Calculated properties

GGA-PBEsol predicts that CuMn2BiSe4 in Cm (+2% uniaxial strain along [010]) has an electron effective mass of 0.89 m₀.
LDA gives HfO4Zr in I4_1/a, tetragonal an electron effective mass of 0.77 m₀.
GGA-PBEsol predicts that AlAs4Ga6P3 in R3m, rhombohedral (-3% strain applied along the [11-20] axis) (remark: doubtful) has an electron effective mass of 0.25 m₀.
LDA predicts that F2HfI2 in Cmmm, orthorhombic (P = 1 GPa) has an electron effective mass of 1.08 m₀.
GGA-PBEsol predicts that Ga3InN6Sc2 in Pm, monoclinic (+1% (001) biaxial strain) (remark: doubtful: the gap is so narrow that the bands may be inverted) has an electron effective mass of 0.21 m₀.
GGA-PBE gives LiNaO6Ta2 in R32, rhombohedral (remark: doubtful) an electron effective mass of 0.60 m₀.
GGA-PBE gives TaNbO5 in I4mm an electron effective mass of 0.40 m₀.
GGA-PBE predicts that Pb5S3Te2 in R-3m, rhombohedral (biaxially strained by +1.6% in the (0001) plane, cell otherwise fixed) (remark: doubtful) has an electron effective mass of 0.13 m₀.
GGA-PBE gives Al2GaInSb4 in Pmm2, orthorhombic (P = 2 GPa) an electron effective mass of 0.12 m₀.
GGA-PBE predicts that BiNbO6Pb2 in Amm2, orthorhombic (+2% strain applied along the [001] axis) (remark: doubtful: the k-points may have missed a band edge, or a crossing of bands) has an electron effective mass of 0.60 m₀.
GGA-PBEsol gives Al4As3Sb in R3m, rhombohedral (+1.2% (10-10) biaxial strain) an electron effective mass of 0.33 m₀.
GLLB-SC predicts that S4TiTl2Zn in C2/m, monoclinic (remark: doubtful) has an electron effective mass of 0.85 m₀.
r²SCAN predicts that Cu2GaInO4 in P-3m1, trigonal has an electron effective mass of 0.47 m₀.
LDA gives Sc2InAlN4 in Cm an electron effective mass of 0.51 m₀.
GGA-PBE predicts that SiO2 in Cc (+2% uniaxial strain along [010]) has an electron effective mass of 0.56 m₀. As measured, SiO2 (amorphous) has an electron mass of 0.5 m_e (film, tunnelling effective mass, thermally grown thin oxide, Fowler-Nordheim tunnelling).
GGA-PBEsol predicts that a sheet of CdZnF4 (+3.6% uniaxial strain along a shortest lattice vector) has an electron effective mass of 0.55 m₀.
GGA-PBE gives BaO6PbZr2 in Pmm2, orthorhombic an electron effective mass of 0.69 m₀.
r²SCAN predicts that MgZnSSe in P3m1 (at 3 GPa) has an electron effective mass of 0.22 m₀.
LDA predicts that BaCaO6Ti2 in Pm, monoclinic has an electron effective mass of 0.63 m₀.
revPBE+D3 gives AsGa2P in Cm, monoclinic (+1% strain applied along the [001] axis) an electron effective mass of 0.12 m₀.
GGA-PBEsol predicts that indium(III) arsenate in P3_121, trigonal (+2.4% (0001) biaxial strain) has an electron effective mass of 0.39 m₀.
AM05 predicts that potassium thioantimonate in I-43m, cubic has an electron effective mass of 0.55 m₀.
PBE+U gives CaO6PbTi2 in I4mm, tetragonal (remark: doubtful) an electron effective mass of 1.03 m₀.
PW91 gives CdHgZnTe3 in Imm2 an electron effective mass of 0.04 m₀.